crystal, case, functional, remark, log10 of the rate constant from the adsorbed state in s⁻¹ at 400 °C
a-SiO2 with a surface OH coverage of 4.1 per nm², "reaction [C2H3O2]* + MoO2Cl2 → Cl* + [C2H3O2]MoO2Cl at a full inhibitor layer of acetic acid (bound by AcOH + OH* → C2H3O2* + H2O; 3.4 per nm²), less one molecule per cell,, 1.45 nm² cell, gas at 10 Pa", transition-state theory on HSE06-D3(BJ)//r2SCAN+rVV10, not checked against measurements; one patch of a glass that a learned potential made; the slab has a lower form; with estimated vibrations, 1.4